First-principles data

Formula	Case	Functional	Remark	Lower estimate of log10 of the relative uptake rate, Cu(111) vs. SiO2, at T = 150 °C	Lower estimate of log10 of the relative uptake rate, Cu(111) vs. SiO2, at T = 250 °C	Lower estimate of log10 of the relative uptake rate, Cu(111) vs. SiO2, at T = 350 °C	Upper estimate of log10 of the uptake rate on Cu(111) relative to SiO2 at 150 °C	Upper estimate of log10 of the uptake rate on Cu(111) relative to SiO2 at 250 °C	Upper estimate of log10 of the uptake rate on Cu(111) relative to SiO2 at 350 °C
clean Cu(111) compared with amorphous SiO2 with an OH density of 4.1 nm⁻²	initial uptake of HfCl4 after the inhibitor acetylacetone (enol) (100 Pa; a full layer wherever it stays), gas-phase precursor at a pressure of 10 Pa	transition-state theory on optB88-vdW//r2SCAN+rVV10 (no better than guessing on published processes)	r2SCAN+rVV10 missed its lab check on sticking probabilities; first steps on ideal surfaces, not a film's selectivity; one patch of a glass that a learned potential made; the limits are for a further step that takes 1 s or no time; the slab has a lower form; this approach missed its lab check on selectivity; uptake on Cu(111) may be too high	-8.1	-9.6	-10.5	0.0	0.0	0.0